Calculated properties

## SiO2(101) surface (α-cristobalite) bearing 4.9 OH/nm² as single silanols, reaction O-H* + CoCp(CO)2 → O-Co(CO)2* + CpH (first ligand exchange), 1.63 nm² cell
ωB97M-V//r2SCAN+rVV10 results
remark: not checked against measurements
adsorption energy before reaction (negative if bound): -0.74 eV
reaction energy (from the separated reactants to the separated products): 0.84 eV
reaction energy (from the separated reactants to the separated products, at the best site found): 0.40 eV
reaction energy (from the separated reactants to the adsorbed products, before desorption): 0.49 eV
desorption energy of the gaseous product: 0.35 eV

## Ge(111), with one H on each top Ge atom, etch step (*Ge)3GeCl + HF(g) → (*Ge)2GeClF + *GeH (HF breaking the Ge-Ge back bond), 1.25 nm² cell
r2SCAN+rVV10 results
remark: not checked against measurements
adsorption energy before reaction (negative if bound): -0.31 eV
reaction energy (from the separated reactants to the product): 0.50 eV